Simulation summary

At the r²SCAN level, orthorhombic Co3NiAl6 [Amm2] (remark: doubtful: it includes the strain energy of another functional's geometry) shows a ΔHf of -0.48 eV/atom.
According to r²SCAN, orthorhombic Sc4In3Ge [Pmm2] has a ΔHf of -0.55 eV/atom.